Computed values

crystal  space group  system  functional  stiffness matrix element C33 [GPa]  stiffness matrix element C44 [GPa]  Voigt-Reuss-Hill Poisson ratio ν_VRH  longitudinal sound velocity vl (polycrystalline) [km s⁻¹]  vt (polycrystal) [km s⁻¹]  Debye temperature (elastic) [K]
tetragonal SnScBaF  P4/nmm  -  vdW-DF3-opt2  42.82  25.07  0.280  3.722  2.058  227.5
rhombohedral In2Pt2Mg3  R-3m  cell parameters taken from Mg3Ni2In2  r2SCAN meta-GGA  186.6  33.87  0.376  4.491  2.002  258.6